We ran r2SCAN molecular dynamics on the recoil ejection of Zn(OH2) from the surface of HF-modified (5.2 nm⁻²) reconstructed a-InGaZnO4 surface with OH (kick along the outward normal to the group Zn(OH2) as a whole, which has 2 Zn-O and 2 Zn-F bonds to the surface and whose Zn lies 2.09 Å below the highest atom, 1.16 nm² cell at 0 K, one trajectory after a recoil of 14.45 eV, the departing fragment being the kicked atoms with any ligands that hung on them, less any that have broken away) (remark: may be off, as the trajectory didn't conserve energy well; a learned potential made the glass) and found that its retarding force on the leaving fragment at 8.8 fs is 1.98 eV/Å, its retarding force on the leaving fragment at 17.8 fs is 3.39 eV/Å, its retarding force on the leaving fragment at 28.3 fs is 4.76 eV/Å, its retarding force on the leaving fragment at 38.8 fs is 5.40 eV/Å, its retarding force on the leaving fragment at 52.3 fs is 5.23 eV/Å and its retarding force on the leaving fragment at 68.8 fs is 4.32 eV/Å.